Computed values

crystal	system	experimental value	theory	remark	result
ZnS0.25Se0.4375Te0.3125/ZnS0.375Se0.3125Te0.3125 interface, strained to GaAs (001)	-	-	HSE06 + SOC	-	barrier height for electrons going from ZnS0.25Se0.4375Te0.3125 to ZnS0.375Se0.3125Te0.3125 0.037 eV; barrier height for holes going from ZnS0.25Se0.4375Te0.3125 to ZnS0.375Se0.3125Te0.3125 0.152 eV; calculated band gap of ZnS0.25Se0.4375Te0.3125 1.873 eV; calculated band gap of ZnS0.375Se0.3125Te0.3125 2.062 eV
AlGaN2(100) [wurtzite (11-20)]/WO3(001) stack	-	-	r²SCAN+rVV10 with HSE06 band edges	-	barrier height for holes going from AlGaN2 to WO3 1.53 eV; barrier height for electrons going from WO3 to AlGaN2 4.26 eV
Si→As substitution at the TiSi(010)/Si(110) junction interface	incorporated dose: 1.59x10^14 at/cm2	-	HSE06	the contact is strongly strained; an idealized interface; the same calculation in r2SCAN failed its lab check	energy with respect to the main interfacial site when replacing Si in the silicon interior 1.21 eV; solute energy relative to the main interface site (Si site, third atomic layer on the Si side) 0.94 eV; substitutional impurity energy in the first atomic plane of silicon, referenced to the principal interfacial site 0.00 eV; energy change on moving the impurity from the main interface site to the Si site in the bulk of TiSi 0.88 eV
TaRu/3C-SiC(001)	-	-	r2SCAN	-	interfacial energy σ 0.38 J m-2
YF3(101)/trigonal La2O3(0001) stack	-	-	r²SCAN+rVV10 with HSE06 band edges	-	barrier height for holes going from YF3 to La2O3 -3.70 eV; barrier height for electrons going from La2O3 to YF3 1.34 eV
Pbcn Mo2C(101) on Fm-3m ZrO2(111)	-	-	r²SCAN+rVV10	-	shortest nearest-neighbour distance across the interface 2.06 Å; interface dipole potential step ΔV 0.01 eV
SiGe channel with an a-Si0.9Hf0.1O2 dielectric	-	-	r²SCAN with hybrid band edges	a learned potential made the glass; this method failed its lab check	conduction band offset (Si0.9Hf0.1O2 minus SiGe) 3.207 eV; valence band offset (barrier for holes from SiGe into Si0.9Hf0.1O2) 5.045 eV
HfNi2Ga/6H-SiC(0001)	-	-	r2SCAN	-	interfacial energy σ 1.40 J m-2
ZnSe(110)/Si(110) stack	-	the interface of Si with ZnSe: valence band offset 1.25 eV (Si's edge is the higher, Si overlayer on f substrate, photoemission), conduction band offset 0.22 eV (ZnSe's edge is the higher, amorphous Si on cleaved ZnSe, photoemission)	r²SCAN+rVV10 with HSE06 band edges	-	barrier height for holes going from ZnSe to Si -0.97 eV; barrier height for electrons going from Si to ZnSe 0.26 eV
Si2N2O(010) (sinoite type)/Ni(001) interface	-	-	r²SCAN+rVV10 with HSE06 band edges	-	n-type barrier height 4.12 eV
Fm-3m Ir(110) on Pnma LaCrO3(001)	-	-	r²SCAN+rVV10	this method failed a lab check: work of separation	work of separation 2.34 J m-2
WSi2(001) (molybdenum disilicide type)/Au(111) interface	-	-	r²SCAN+rVV10	-	work of separation 2.59 J m-2; metal–substrate work of adhesion Wa (not exceeding 2σ_metal) 2.45 J m-2; wetting angle 0 °; interfacial separation 2.06 Å
AlAs/GaAs interface, strained to AlAs (110)	-	the interface of GaAs with AlAs: conduction band offset 0.29 eV (AlAs's edge is the higher, 300 K), valence band offset 0.46 eV (in size, photoemission)	HSE06 + SOC	-	barrier height for electrons going from AlAs to GaAs -0.126 eV; barrier height for holes going from AlAs to GaAs -0.600 eV; calculated band gap of AlAs 1.992 eV; calculated band gap of GaAs 1.266 eV
Y2Si2O7(110) (thortveitite type)/Cr(110) interface	-	-	r²SCAN+rVV10	-	interfacial separation 1.89 Å
CaPb3/O-terminated diamond(111)	-	-	r2SCAN	-	interfacial energy σ -2.45 J m-2
rhombohedral GeTe(11-20)/Si2CN4(100) stack	-	-	r²SCAN+rVV10 with HSE06 band edges	-	barrier height for holes going from GeTe to Si2CN4 2.14 eV; barrier height for electrons going from Si2CN4 to GeTe -2.92 eV